Simulation summary

With r2SCAN+rVV10, we obtain for Tl9SbTe3S3 (P1) a wavenumber of the lowest optical phonon at the Γ point of 23 1/cm and a max. Gamma-point phonon frequency (incl. LO/TO splitting) of 288 1/cm.